Computed values

| formula | system | method | remark | result |
|---|---|---|---|---|
| wurtzite AlN (10-10) slab model (space group P63mc, 6 cation layers, no substrate) | uncapped, lattice free to relax in plane, pre-relaxation areas | r²SCAN+rVV10 | not checked against measurements | average bond length of 3-fold coordinated surface N 1.81 angstrom; mean net Bader charge of surface N coordinated to 3 metal atoms -2.33 e; average bond length of 4-fold coordinated surface N 1.88 angstrom; mean net Bader charge of surface N coordinated to 4 metal atoms -2.43 e |
| wurtzite GaN (11-20) slab model (space group P63mc, 16 cation layers, no substrate) | uncovered surfaces | r²SCAN+rVV10 | not checked against measurements | average bond length of 3-fold coordinated surface N 1.87 angstrom; mean net Bader charge of surface N coordinated to 3 metal atoms -1.53 e |